Computed values

Compound & Case & Theory & Kinetic energy of the GeCl along the normal (at 176.79 fs) [eV] & Kinetic energy of the GeCl along the normal (at 227.39 fs) [eV] \\
\hline
2×1-reconstructed Si$_{0.5}$Ge$_{0.5}$(100) with one H on each dimer atom, modified by H-to-Cl replacement at 4.9 per nm² & recoil ejection of GeCl from the surface, single trajectory, E$_{recoil}$ = 7.038 eV, GeCl kicked collectively along the outward normal, 2 Ge–Ge + 1 Ge–Si bonds to the surface, Ge depth 2.06 Å below the top atom, cell area 1.22 nm², 0 K & r²SCAN molecular dynamics & 0.62 & 0.43 \\